First-principles data

HfPdAgIn [F-43m] by HSE06 hybrid DFT -> electronic DOS in a window of about ±0.4 eV centered on the Fermi energy 0.307 states/eV per atom
HfTi₄C₂N₃ [R3m], point defect v_Ti⁰ (site 4 of 4), 40-atom supercell by HSEsol -> electronic DOS in a window of about ±0.4 eV centered on the Fermi energy 0.215 states/eV per atom
NiZnAs [F4̄3m], point defect Pd_Ni, 1/8 substitution by r2SCAN meta-GGA -> electronic DOS in a window of about ±0.4 eV centered on the Fermi energy 0.403 states/eV per atom
CaY₂AlO [P4/mmm], point defect v_Ca⁰, 30-atom supercell by optPBE-vdW -> electronic DOS in a window of about ±0.4 eV centered on the Fermi energy 0.402 states/eV per atom
Nb2FeB2 [P4/mbm], neutral B interstitial, 30-atom cell by r2SCAN meta-GGA -> electronic DOS in a window of about ±0.4 eV centered on the Fermi energy 0.341 states/eV per atom, spin polarization near the Fermi level 10.97 %, net μ_spin per cell 11.22 μB, maximum site-projected spin moment 2.163 μB
RhCo₂Pt [P4/mmm], point defect v_Pt⁰, 32-atom supercell by r2SCAN meta-GGA -> electronic DOS in a window of about ±0.4 eV centered on the Fermi energy 0.833 states/eV per atom, spin polarization near the Fermi level -54.82 %, net μ_spin per cell 43.71 μB, maximum site-projected spin moment 2.227 μB
GaB4P4Sb [Imm2], neutral B vacancy (site 2 of 4), 50-atom cell by r2SCAN+SOC -> electronic DOS in a window of about ±0.4 eV centered on the Fermi energy 0.072 states/eV per atom
Mn₂CoNi₉ [P4/mmm], vanadium on the Mn site, 1/8 substitution by r2SCAN+rVV10 (remark: doubtful) -> electronic DOS in a window of about ±0.4 eV centered on the Fermi energy 0.771 states/eV per atom, spin polarization near the Fermi level -50.22 %, net μ_spin per cell 57.02 μB, maximum site-projected spin moment 3.693 μB
V₂CrW [Imm2] by r2SCAN meta-GGA -> electronic DOS in a window of about ±0.4 eV centered on the Fermi energy 0.891 states/eV per atom, energy relative to the composition-weighted average of V₃W and Cr₃W in their Immm forms -48.07 meV per atom
L12 FePd₃ [Pm3̄m], point defect Bi_Pd, 1/24 substitution by r2SCAN meta-GGA -> electronic DOS in a window of about ±0.4 eV centered on the Fermi energy 0.730 states/eV per atom, spin polarization near the Fermi level -54.61 %, maximum site-projected spin moment 3.641 μB
TiCoAl₂ [P4/mmm], point defect v_Al⁰, 32-atom supercell by DFT-LDA -> electronic DOS in a window of about ±0.4 eV centered on the Fermi energy 0.851 states/eV per atom
La₃Rh₉P₂ [P3̄m1], point defect v_P⁰, 28-atom supercell by r2SCAN meta-GGA -> electronic DOS in a window of about ±0.4 eV centered on the Fermi energy 0.796 states/eV per atom